DFT results

Compound	Space group	Functional	Result
intermetallic Sc₂HfPd	P4/mmm, tetragonal	GGA-PBEsol	ρ × λ (directional average) 9.091 10⁻¹⁶ Ω m²; basal-plane ρλ 7.487 10⁻¹⁶ Ω m²; ρ0 × λ (∥ c) 15.91 10⁻¹⁶ Ω m²; νH 0.307; longitudinal sound velocity vl (polycrystalline) 4.406 km/s; polycrystalline shear wave velocity 2.325 km/s
ZrAgGe2	P4/nmm	GGA-PBEsol	min. optical phonon freq. at Γ (imag. as negative) 81.21 cm⁻¹